antiperovskite Fe3ZnC, ε_biax = +0.8% in the (001) plane | LDA | density of states within about 0.2 eV of the Fermi energy: 0.685 states/eV per atom | spin polarization near the Fermi level: -74.62 % | maximum spin magnetic moment on a single atom: 1.494 μ_B | strain energy Es: 2.287 meV/atom | average in-plane stress (tensile positive): 4.274 GPa
TaWSe4 [No. 187], same cell size and shape as TaWS4 | PBEsol | density of states within about 0.2 eV of the Fermi energy: 0.471 states/eV per atom
GaBNP [Cm], on the lattice of AlBNP | TPSS | density of states within about 0.2 eV of the Fermi energy: 0.133 states/eV per atom
HfWSi4 [No. 65] | r²SCAN | density of states within about 0.2 eV of the Fermi energy: 0.299 states/eV per atom
V2RuCoSi2 [No. 166], (0001) plane strained biaxially by -1.5%, remaining dimensions unchanged | PBEsol | density of states within about 0.2 eV of the Fermi energy: 0.921 states/eV per atom | strain energy Es: 8.116 meV/atom | average in-plane stress (tensile positive): -6.242 GPa
Ca2Au2Pb [P4/mbm] | PBEsol | density of states within about 0.2 eV of the Fermi energy: 0.398 states/eV per atom
CrB-type VB | WC | density of states within about 0.2 eV of the Fermi energy: 0.305 states/eV per atom | mean Fermi speed: 3.904 10⁵ m/s
CoFeB [No. 46] | AM05 | density of states within about 0.2 eV of the Fermi energy: 0.762 states/eV per atom | spin polarization near the Fermi level: -27.57 % | maximum spin magnetic moment on a single atom: 1.935 μ_B
NaCuAs [P63/mmc] | PBE | density of states within about 0.2 eV of the Fermi energy: 0.646 states/eV per atom | G_Hill: 19.32 GPa | E_Hill: 50.03 GPa | elastic stiffness c11: 115.2 GPa | elastic stiffness c12: 58.51 GPa | elastic stiffness c13: 14.97 GPa
NbWGeSi3 [No. 38], ε_biax = +3.6% in the (100) plane | PW91 | density of states within about 0.2 eV of the Fermi energy: 0.289 states/eV per atom
Sn2GePb [No. 156] | PBE | density of states within about 0.2 eV of the Fermi energy: 0.238 states/eV per atom | mean Fermi speed: 4.002 10⁵ m/s
Ni3Pd3Al2 [No. 160], at 20 GPa | PBE | density of states within about 0.2 eV of the Fermi energy: 0.537 states/eV per atom
Pt3NiGe2Si2 [No. 6], (100) plane strained biaxially by +3%, remaining dimensions unchanged | PBE | density of states within about 0.2 eV of the Fermi energy: 0.343 states/eV per atom | strain energy Es: 23.84 meV/atom | average in-plane stress (tensile positive): 7.286 GPa
ZrNbSi2 [Pmmm] | LAK | density of states within about 0.2 eV of the Fermi energy: 0.512 states/eV per atom | mean Fermi speed: 5.670 10⁵ m/s
Nb3Co3Ge2Si [P-62m], -1% biaxial strain in the (10-10) plane | LDA | density of states within about 0.2 eV of the Fermi energy: 0.940 states/eV per atom | maximum spin magnetic moment on a single atom: 0.003 μ_B
WReO6 [No. 225] | LAK | density of states within about 0.2 eV of the Fermi energy: 0.168 states/eV per atom